* Na2TaNbO6 (Imm2): DFT-PBEsol (remark: doubtful) hole mass (harmonic mean over directions) 1.638 m_e
* K2MgSnS4 (I-42m): TM hole mass (harmonic mean over directions) 1.044 m_e
* InSb2Se (P-1, triclinic): DFT-r2SCAN (remark: doubtful) hole mass (harmonic mean over directions) 0.553 m_e
* CsRb2Ir3S6 (Cm): DFT-PBEsol (remark: doubtful) hole mass (harmonic mean over directions) 0.906 m_e
* MgBePH (P3m1, trigonal): TASK hole mass (harmonic mean over directions) 0.541 m_e
* KSc2NbO6 (R3, rhombohedral): DFT-PBEsol (remark: doubtful) hole mass (harmonic mean over directions) 1.900 m_e
* K4Pd2SO5 (Cm): BLYP (remark: doubtful) hole mass (harmonic mean over directions) 1.952 m_e
* Ba3HfSn2O9 (P-3m1, trigonal): mBEEF (remark: doubtful) hole mass (harmonic mean over directions) 1.198 m_e
* CaAuF5 (P-1): DFT-PBEsol (remark: doubtful) hole mass (harmonic mean over directions) 4.672 m_e
* ordered Zn0.625Hg0.375S (P3m1, trigonal): DFT-r2SCAN hole mass (harmonic mean over directions) 0.471 m_e
* ordered Zn2Si0.5Ge0.5O4 (F-43m, cubic): DFT-PBEsol hole mass (harmonic mean over directions) 1.172 m_e, shear modulus (Hill average) 70.64 GPa, Young's modulus (Hill average) 189.0 GPa, highest zone-centre vibration of the computed cell 770.2 cm⁻¹, energy of mixing from Zn2GeO4 and Zn2SiO4 in the Fd-3m structure 3.434 meV/atom, Poisson's ratio (Hill average) 0.338
* MgZn4SSe4 (R3m): DFT (LDA) hole mass (harmonic mean over directions) 0.326 m_e
* Sn2MgO2Cl2 (C2/m, monoclinic): rVV10 hole mass (harmonic mean over directions) 0.959 m_e
* HgP2 (Pna2_1, orthorhombic): DFT (LDA) hole mass (harmonic mean over directions) 0.414 m_e
* Al4GaNPAs3 (Cm, monoclinic): DFT-HSE06 hole mass (harmonic mean over directions) 0.424 m_e, energy of mixing from Ga5NPAs3 and Al5NPAs3 in the Cm structure 22.05 meV/atom
* ordered MgSi0.5Ge0.5O3 (R3, rhombohedral): DFT (LDA) hole mass (harmonic mean over directions) 2.076 m_e, shear modulus (Hill average) 118.5 GPa, Young's modulus (Hill average) 297.9 GPa, highest zone-centre vibration of the computed cell 751.4 cm⁻¹, Poisson's ratio (Hill average) 0.257, longitudinal speed of sound in a polycrystal 8.981 km/s
* Ag2SnSeSTe (Cc, monoclinic): DFT-r2SCAN hole mass (harmonic mean over directions) 0.183 m_e, highest zone-centre vibration of the computed cell 340.3 cm⁻¹, energy of mixing from Ag2SnSe2Te and Ag2SnS2Te in the Cmc21 structure -0.844 meV/atom
* Li3SbS3Te (R3m, rhombohedral): DFT-PBEsol hole mass (harmonic mean over directions) 1.470 m_e, shear modulus (Hill average) 4.70 GPa, Young's modulus (Hill average) 11.90 GPa, elastic constant C11 15.43 GPa, elastic constant C12 4.51 GPa
* Mg4Cd2Te3S3 (P1, triclinic): TASK hole mass (harmonic mean over directions) 0.719 m_e
* Pb2Cd3STe4 (R3m, rhombohedral): DFT-PBEsol (remark: doubtful: two programs disagree under PBEsol) hole mass (harmonic mean over directions) 1.684 m_e
* Na2HgSnSe3S (P1, triclinic): DFT-r2SCAN hole mass (harmonic mean over directions) 0.592 m_e, shear modulus (Hill average) 7.03 GPa, Young's modulus (Hill average) 19.38 GPa, highest zone-centre vibration of the computed cell 330.4 cm⁻¹, energy of mixing from Na2HgSnSe4 and Na2HgSnS4 in the I-4 structure 0.733 meV/atom, Poisson's ratio (Hill average) 0.379
* NaLiTeO4 (I-4): DFT-r2SCAN (remark: doubtful) hole mass (harmonic mean over directions) 7.649 m_e
* ordered GaP0.4As0.4Sb0.2 (Imm2, orthorhombic): DFT-r2SCAN hole mass (harmonic mean over directions) 0.151 m_e, shear modulus (Hill average) 47.14 GPa, Young's modulus (Hill average) 116.6 GPa, Poisson's ratio (Hill average) 0.237, Vickers hardness (empirical estimate) 7.118 GPa
* ordered CdAs0.25P1.75 (P2, monoclinic): DFT-r2SCAN hole mass (harmonic mean over directions) 0.590 m_e, shear modulus (Hill average) 27.85 GPa, Young's modulus (Hill average) 70.92 GPa, highest zone-centre vibration of the computed cell 444.3 cm⁻¹, energy of mixing from CdAs2 and CdP2 in the I4122 structure 6.962 meV/atom, Poisson's ratio (Hill average) 0.273
* Zn3PI3 (Pm, monoclinic): DFT-r2SCAN hole mass (harmonic mean over directions) 0.896 m_e
* ordered K0.5Cs0.5MgAs (P4mm, tetragonal): rMGGAC hole mass (harmonic mean over directions) 0.739 m_e
* K3YLu2Te6 (C2/m, monoclinic): DFT-r2SCAN hole mass (harmonic mean over directions) 0.345 m_e, highest zone-centre vibration of the computed cell 164.8 cm⁻¹, energy of mixing from KLuTe2 and KYTe2 in the R-3m structure 0.657 meV/atom
* SrGaAlTe4 (P4/nbm, tetragonal): PBEsol+D3 hole mass (harmonic mean over directions) 0.222 m_e
* Pb4SnSSe4 (R3m, rhombohedral): DFT-r2SCAN (remark: doubtful) hole mass (harmonic mean over directions) 0.115 m_e
* I8Br3Cl (P1, triclinic): HSE06+D3(BJ) hole mass (harmonic mean over directions) 0.881 m_e, energy of mixing from I2Br and I2Cl in the C2 structure 0.613 meV/atom
* Zn2Sc3InO8 (R-3m): DFT-PBEsol (remark: doubtful) hole mass (harmonic mean over directions) 1.625 m_e
* Cs3NaAuI2Cl (Pm): DFT-r2SCAN (remark: doubtful) hole mass (harmonic mean over directions) 2.485 m_e